MACE-MPA-0 (machine-learned potential) predicts that LaCoGa5 [P4/mmm] has a ΔH$_{f}$ of -0.4 eV per atom. optB88-vdW predicts that NbSiZn$_{2}$ [No. 123] (remark: doubtful: it includes the strain energy of another functional's geometry) has a ΔH$_{f}$ of -0.1 eV per atom. r²SCAN+SOC predicts that AlC$_{2}$GeMo$_{4}$ [No. 187] has a ΔH$_{f}$ of -0.1 eV per atom. OFR2 gives Ag$_{2}$CdS$_{4}$V [No. 82] (remark: doubtful: it includes the strain energy of another functional's geometry) a ΔH$_{f}$ of -0.5 eV per atom. PBEsol gives ordered Hf$_{0.5}$Ti$_{0.5}$Se$_{2}$ [No. 4] a ΔH$_{f}$ of -1.1 eV per atom. HSE06 gives Ag$_{2}$CdO$_{4}$Zr [No. 82] a ΔH$_{f}$ of -1.5 eV per atom. WC predicts that Cl$_{2}$Pb$_{2}$Te [No. 164] has a ΔH$_{f}$ of -0.8 eV per atom. PET-OMat-S (machine-learned potential) gives ordered Zr$_{1.5}$Ti$_{0.5}$BiP [No. 156] a ΔH$_{f}$ of -0.9 eV per atom.